Computed values

Formula & Space group & Theory & Result \\
\hline
Cs2LiRuCl6 & P-3m1 & r2SCAN+rVV10 & enthalpy of formation -1.78 eV per atom \\
TiPt$_{3}$Ga & C2/c & r²SCAN & unscreened free-carrier plasma energy ħω_p 3.56 eV; lowest unscreened intraband plasma energy over electric-field directions 2.47 eV; first (lowest) plasmon energy 13.45 eV; α$_{s}$ (opaque sample) 43 %; visible light transmittance of a 10 nm film 18 %; hyperbolic spectral bandwidth Δ(ħω) 0.00 eV \\
RbNaPbCl$_{6}$ & P312 & r2SCAN+rVV10 shifted to the HSE06 gap & energy at which direct absorption first reaches 1 per micrometre 3.17 eV; calculated E$_{onset}$ − E$_{g}$ 0.17 eV; energy at which direct absorption first reaches 10 per micrometre 3.31 eV; direct contribution to the absorption coefficient at 589 nm 0.00 per μm; photovoltaic efficiency limit of a 0.5 μm film from direct optical transitions 3.0 % \\
Ba$_{2}$PtZn$_{6}$ & P-3m1 & r²SCAN & electric field gradient (EFG) V$_{zz}$ at barium nuclei 0.29 ×10²¹ V/m²; η$_{Q}$(Ba) 0.00; Ba NQCC (absolute value) 1.64 MHz; Ba NQR frequency ν$_{NQR}$ (highest line) 0.819 MHz; electric field gradient (EFG) V$_{zz}$ at zinc nuclei -5.70 ×10²¹ V/m²; η$_{Q}$(Zn) 0.02 \\